DFT results

At the transition-state theory on HSE06-D3(BJ)//r2SCAN+rVV10 level, the reaction [C6H4N3]* + Hf(NMe2)4 → NMe2* + [C6H4N3]Hf(NMe2)3 (Hf(NMe2)4 = tetrakis(dimethylamido)hafnium) at a full inhibitor layer of benzotriazole (bound by benzotriazole + OH* → C6H4N3* + H2O; 2.1 per nm²) on amorphous SiO2 with 4.1 OH per nm² (1.45 nm² cell, gas at 10 Pa) (remark: not checked against measurements; an unconfirmed saddle; one patch of a glass that a learned potential made; the slab has a lower form; with estimated vibrations) shows a log10 of the rate constant from the adsorbed state in s⁻¹ at 250 °C of 0.8.